First-principles data

Q: What does PET-OMAD-S (machine-learned potential) give for Bi₄Pt₄Y₃La (space group No. 8) (+1.2% biaxial strain parallel to (001))?
A: The strain-induced change in total energy is 3.508 meV/atom and the average in-plane stress (σxx + σyy)/2 (tensile > 0) is 1.805 GPa.

Q: What does SevenNet-0 (machine-learned potential) give for Li2NbBiO6 (space group R3) (-0.8% uniaxial strain along [1-100])?
A: The strain-induced change in total energy is 0.228 meV/atom and the longitudinal stress in uniaxial tension (+) or compression (−) is -0.727 GPa.

Task: estimate the GFN1-xTB (tight binding) result for Co2NiSi6 (space group Immm) (+0.5% uniaxial strain along [001]).
Answer: strain-induced change in total energy 0.100 meV/atom and longitudinal stress in uniaxial tension (+) or compression (−) 0.515 GPa

Q: What does PET-MAD-S 1.6 (machine-learned potential) give for Al₄GaInN₆ (space group No. 8) (uniaxial [100] strain of -0.75%)?
A: The strain-induced change in total energy is 0.574 meV/atom and the longitudinal stress in uniaxial tension (+) or compression (−) is -2.129 GPa.

Task: estimate the MACE-MPA-0+D3(BJ) (machine-learned potential) result for MoWS₄ (space group No. 164) (+0.5% biaxial strain parallel to (0001)).
Answer: strain-induced change in total energy 0.940 meV/atom and average in-plane stress (σxx + σyy)/2 (tensile > 0) 1.664 GPa

Task: estimate the non-SCC DFTB (tight binding) result for SiO2 (space group P6222) (-2% biaxial strain in the (11-20) plane).
Answer: strain-induced change in total energy 6.983 meV/atom and average in-plane stress (σxx + σyy)/2 (tensile > 0) -4.272 GPa

Task: estimate the DFT (PBE) result for Zr4TiN5 (space group C2/m) (+3% biaxial strain in the (001) plane) (remark: doubtful).
Answer: strain-induced change in total energy 30.34 meV/atom

Task: estimate the SevenNet-0 (machine-learned potential) result for Cu2SSe (space group P3m1) (-2.25% biaxial strain in the (0001) plane).
Answer: strain-induced change in total energy 6.772 meV/atom and average in-plane stress (σxx + σyy)/2 (tensile > 0) -2.422 GPa

Task: estimate the PET-MAD-S 1.6+D3(BJ) (machine-learned potential) result for In₂Ag₂SeTe₃ (space group No. 5) (+1.2% biaxial strain parallel to (001)).
Answer: strain-induced change in total energy 1.304 meV/atom and average in-plane stress (σxx + σyy)/2 (tensile > 0) 0.541 GPa

Task: estimate the DFT (PBEsol) result for InGa2AlP4 (space group Pm) (+1.5% biaxial strain in the (010) plane).
Answer: strain-induced change in total energy 4.951 meV/atom and average in-plane stress (σxx + σyy)/2 (tensile > 0) 2.385 GPa

Task: estimate the MACE-MPA-0 (machine-learned potential) result for L12 GaFe₃ (space group No. 221) (+1.5% biaxial strain parallel to (001)).
Answer: strain-induced change in total energy 1.037 meV/atom and average in-plane stress (σxx + σyy)/2 (tensile > 0) 0.786 GPa

Task: estimate the PET-MAD-S 1.6 (machine-learned potential) result for V₂YLaO₈ (space group No. 119) (+3.38% shear deformation between [110] and [001]).
Answer: strain-induced change in total energy 1.973 meV/atom and shear stress 1.316 GPa